ScBC(0001) slab [#194]
functional: r2SCAN
surface energy per unit area: 2.35 J/m²

cesium tribromide (CsBr3) [#62]
functional: r2SCAN, without spin-orbit coupling, over all directions
CBM effective mass: 13.74 m_0

Na5Sn2 [#166]
functional: rev-vdW-DF2
average volume per atom: 27.1 Å³ per atom

AgMgGaTe3 [#8]
functional: G0W0 from r2SCAN (with r2SCAN's spin-orbit coupling added)
computed minimum direct band gap (G0W0+SOC): 1.23 eV
computed ΔEg (direct minus fundamental, SOC-corrected G0W0): 0.00 eV

SrAlGe [#187]
functional: r2SCAN
formation energy from the elements: -0.56 eV per atom

Fe3Co7 [#123]
functional: r2SCAN+rVV10
incompressibility: 211 GPa

ScIn3S6 [R3]
functional: AMSET without the carriers' screening of phonons (r2SCAN's bands fitted to HSE06's, with spin-orbit coupling)
μh (AMSET, 900 K): 2 cm2/V·s
maximum p-type power factor at 900 K from AMSET: 7.9 μW/(cm K²)
thermoelectric power from AMSET for 10¹⁹ holes/cm³ at 900 K: 579 μV/K
maximum p-type thermoelectric figure of merit at 900 K (assumed κL): 0.57
AMSET-calculated p-type mobility at 900 K along the axis with the second-highest mobility: 2 cm2/V·s
hole POP scattering rate at 900 K (undoped crystal): 492.5 per ps

PaSc3Os4(1 1 3) slab [#123]
functional: r2SCAN
surface energy per unit area: 2.19 J/m²

monoclinic vanadium dioxide [#14]
functional: PBEsol+U
remark: without LO-TO splitting
highest-frequency Γ mode without LO–TO splitting: 801 cm⁻¹
expt.: highest zone-centre phonon = 710 cm⁻¹ (low-temperature phase, infrared-active, E perpendicular to a_m, infrared spectroscopy)

Sb5O7I [Pnn2]
functional: r2SCAN with independent particles and HSE06's gap, where absorption reaches 1 per μm
absorption onset (α = 1 μm⁻¹): 3.70 eV

strontium yttrium tantalate (Sr2YTaO6) [#87]
functional: r2SCAN+rVV10
formation energy from the elements: -3.51 eV per atom

ordered Mg0.5Cd0.5O [#166]
functional: r2SCAN
lattice thermal conductivity along the a axis at 300 K from the Boltzmann transport equation with r2SCAN: 9.04 W/mK
κ_lat,b (300 K, BTE, r2SCAN): 9.04 W/mK
lattice thermal conductivity along [001] at 300 K obtained by solving the BTE with r2SCAN force constants: 8.10 W/mK
Λ at κ_cum/κL = 0.5 (r2SCAN phonon BTE, 300 K): 19.8 nm
average LTC at 300 K excluding isotope scattering, from r2SCAN Boltzmann transport calculations: 8.97 W/mK
fractional four-phonon contribution to the inverse lifetime of heat-carrying phonons at 300 K from Boltzmann transport theory at the r2SCAN level: 7.7 %

BaLaGa3O7 [#35]
functional: r2SCAN's bands fitted to HSE06's (with spin-orbit coupling)
Eg of the adopted band structure in HSE06 with spin-orbit interaction: 5.10 eV

monoclinic Dy2O3 [C2/m], (20-1) surface
functional: r2SCAN
surface energy per unit area: 0.95 J/m²

tetraarsenic tetrasulfide (As4S4) [#15], (1 1 0) surface
functional: r2SCAN+rVV10
E_vac − E_VBM: 5.75 eV

Sr3Zn2P4 [C2/m]
functional: Boltzmann equation in r2SCAN+rVV10
fraction of the phonon thermal conductivity carried by interband tunneling at 300 K (r2SCAN BTE): 3.70 %
mean fractional phonon linewidth at T = 300 K from r²SCAN Boltzmann transport calculations: 1.87 %

ordered ZnSe0.8S0.2 [#160]
functional: an optimally tuned hybrid (PBE-based, with a spin-orbit correction)
computed difference between the minimum direct gap and the fundamental gap with the optimally tuned hybrid functional: 0.00 eV

CaAl2S4 [Fddd]
functional: r2SCANh
average volume per atom: 21.9 Å³ per atom

CoMn2O4 [I41/amd]
functional: r2SCAN+U
remark: without scattering by spins
κL along a at 300 K (BTE, r2SCAN+U): 22.52 W/mK
lattice thermal conductivity along the b axis at 300 K (BTE, r2SCAN+U): 22.52 W/mK
phonon thermal conductivity in the c direction at 300 K from the BTE with r2SCAN+U force constants: 13.91 W/mK
largest principal value of the r2SCAN+U BTE lattice thermal conductivity tensor at 300 K: 22.52 W/mK
r2SCAN+U BTE mean phonon thermal conductivity at 300 K neglecting phonon-isotope scattering: 19.66 W/mK

LiNd4AgO8 [#65]
functional: HSE06
remark: 4f levels left out
computed smallest valence-to-conduction band separation at the same k-point: 2.47 eV
computed band gap including spin-orbit coupling: 2.26 eV

Cu2ZnSiTe3S [#8]
functional: r2SCAN
lattice thermal conductivity along the a axis at 300 K from the Boltzmann transport equation with r2SCAN: 6.06 W/mK
κ_lat,b (300 K, BTE, r2SCAN): 6.51 W/mK
lattice thermal conductivity along [001] at 300 K obtained by solving the BTE with r2SCAN force constants: 5.89 W/mK
Λ at κ_cum/κL = 0.5 (r2SCAN phonon BTE, 300 K): 113.1 nm
average LTC at 300 K excluding isotope scattering, from r2SCAN Boltzmann transport calculations: 6.17 W/mK
fractional four-phonon contribution to the inverse lifetime of heat-carrying phonons at 300 K from Boltzmann transport theory at the r2SCAN level: 11.7 %

MgBeSe2 [I-42d]
functional: Boltzmann equation in the hybrid HSE06
relative coherence contribution to the lattice thermal conductivity at 300 K (BTE, HSE06): 0.75 %
HSE06 Boltzmann-transport lattice thermal conductivity anisotropy (highest/lowest direction) at 300 K: 1.16
phonon thermal conductivity κph in the direction where it is lowest, from the Boltzmann equation with HSE06 at 300 K: 17.32 W/mK
mean relative phonon linewidth at 300 K (BTE, HSE06): 0.59 %
average lattice thermal conductivity at 300 K from the Boltzmann transport equation (HSE06): 19.14 W/mK
isotropically averaged κph for 20 nm grains at 300 K at the HSE06 level: 4.17 W/mK

Sm3CuSi2 [#62]
functional: r2SCAN
remark: 4f moments left out
magnetic moment: 0.29 μB/atom

Zr2NbC2 [#12]
functional: r2SCAN
incompressibility: 183 GPa

Sr4GeN4(0 2 1) slab [#15]
functional: r2SCAN
E_vac − E_VBM: 1.87 eV

InV2O6 [#12]
functional: r2SCAN
volumetric mass density: 5.05 g/cc
cohesive energy (E_coh): 5.56 eV per atom

Hf3GeN [#63]
functional: r2SCAN
incompressibility: 181 GPa

Al2Te4O11 [#14]
functional: r2SCAN
magnetic moment: 0.00 μB/atom

Sc4CP2 [Pbam]
functional: Meep, on r2SCAN
365 nm extinction ratio as a wire-grid polarizer: 27.8 dB
365 nm transmittance as a wire-grid polarizer: 66 %

strontium hexagallate (SrGa12O19) [#186]
functional: r2SCAN
shear modulus G: 83 GPa
Young's modulus (Y): 217 GPa

Ti3W [#11]
functional: r2SCAN
formation energy from the elements: 0.04 eV per atom

MgZn3S4 [P-43m], temperature: 300, mass of: Mg, mass: 65.4
functional: Boltzmann equation in r2SCAN+rVV10, with Mg's mass set to 65.4
relative coherence contribution to the lattice thermal conductivity at 300 K (BTE, r2SCAN, one element's mass changed): 1.12 %
four-phonon contribution to the total scattering rate of heat-carrying phonons at 300 K with one element's mass modified (BTE, r2SCAN): 20.7 %
Λ50 at 300 K (phonon BTE, r2SCAN, mass of one element changed): 281.2 nm
a-axis lattice thermal conductivity κ_lat at 300 K with mass substitution on one element (r2SCAN, phonon BTE): 28.54 W/mK
phonon thermal conductivity along the b axis at T = 300 K from r²SCAN Boltzmann transport calculations with the mass of one atomic species modified: 28.54 W/mK
phonon thermal conductivity in the c direction at 300 K from the BTE with r2SCAN force constants and one element assigned a different mass: 28.54 W/mK